Simulation summary

When F on S's site in Cu2CdGeTe3S (Cm) is calculated with HSE, the transition level (+1/−1) above Ev is 0.51 eV and the transition level (+1/−1) below Ec is 0.25 eV. We ran r²SCAN with HSE06 band edges on Se on the S site in Zn3Se2S (Cc, No. 9) (in the growth regime where the defect forms most readily) and found that its charge-state 0 formation energy (EF at the VB maximum) is -0.03 eV. When a neutral O vacancy in Ba3B6O11F2 (P21) (site 2a at 0.18 0.76 0.62, O-rich) is calculated with r²SCAN, the ΔEf is 6.25 eV. When the (20-1) face of LiMo2SbO8 (C2/c, No. 15) (O termination above half a plane of Sb and 2 O, from the bulk band edges) is calculated with HSE, the ionization potential is 7.58 eV. When substitutional Zr on the Y site in Y6WO12 (R-3, No. 148) (in the growth regime where the defect forms most readily) is calculated with r²SCAN with HSE06 band edges (remark: further charges may be stable), the ΔHf (EF = E_VBM + Eg/2) is -0.88 eV. When the (10-10) face of Sr5As3H (P63/mcm, No. 193) (As termination above Sr) is calculated with r²SCAN+rVV10, the specific surface energy is 0.96 J/m2. We ran r²SCAN+rVV10 on the (10-11) surface of rhombohedral SbI3 (R-3) (ending in I over I and Sb, from the bulk band edges) and found that its electron affinity χ is 3.96 eV. When Cu2HgSnSe2S2 (C2, No. 5) is calculated with r²SCAN, the calculated E_gap is 0.00 eV. We ran r²SCAN+rVV10 on the (001) surface of anti-Ruddlesden–Popper Ba4As2O (I4/mmm) (ending in Ba over As) and found that its calculated E_gap at the surface is 0.50 eV. When Hf on Al's site next to Si on Al's site in α-Al2O3 (R-3c) is calculated with HSE, the E_bind for Hf_{Al}^+1 + Si_{Al}^+1 ⇌ (Hf_{Al}-Si_{Al})^+2 (positive means attraction) is -0.36 eV, the E_bind for Hf_{Al}^+1 + Si_{Al}^-1 ⇌ (Hf_{Al}-Si_{Al})^0 (positive means attraction) is 2.80 eV and the E_bind for Hf_{Al}^-1 + Si_{Al}^-1 ⇌ (Hf_{Al}-Si_{Al})^-2 (positive means attraction) is 2.25 eV. When substitutional Cl on the Se site in CsAs2Se3 (Pnma, No. 62) (Wyckoff 4c, x = 0.09, y = 0.25, z = 0.59) is calculated with DD-RSH-CAM, the donor level (+1/0) above Ev is 1.51 eV, the donor level (+1/0) below Ec is 0.84 eV, the acceptor level (0/−1) above Ev is 1.52 eV and the acceptor level (0/−1) below Ec is 0.83 eV. When interstitial F neighboring substitutional Al on the Si site in alpha-quartz SiO2 (P3221, No. 154) is calculated with r²SCAN (remark: Al_Si–F_i(0) can rearrange into a lower defect; Al_Si–F_i can rearrange into a lower defect), the donor level (+1/0) above Ev is -0.19 eV and the acceptor level (0/−1) above Ev is 1.37 eV. When the Sb vacancy in CdGaSbSe (R3m, No. 160) is calculated with HSE (remark: further charges may be stable), the transition level (+3/+1) above Ev is 0.22 eV, the transition level (+3/+1) below Ec is 0.74 eV, the transition level (+1/−1) above Ev is 0.51 eV, the transition level (+1/−1) below Ec is 0.46 eV, the transition level (−1/−3) above Ev is 0.93 eV and the transition level (−1/−3) below Ec is 0.04 eV. When the (100) face of CaLa2B10O19 (C2, No. 5) (B termination above O) is calculated with r²SCAN, the change in distance of the outermost B atoms from the slab midplane on relaxation is -0.63 Å. When the (100) face of AgAl5S8 (F-43m, No. 216) (half a plane of Ag termination above 2 S, from the bulk band edges) is calculated with HSE, the ionization potential is 5.95 eV. When the O vacancy in Sb2O3 (Pccn, No. 56) (Wyckoff 4c, x = 0.25, y = 0.25, z = 0.52) is calculated with HSE, the transition level (+2/0) above Ev is 2.08 eV and the transition level (+2/0) below Ec is 1.11 eV.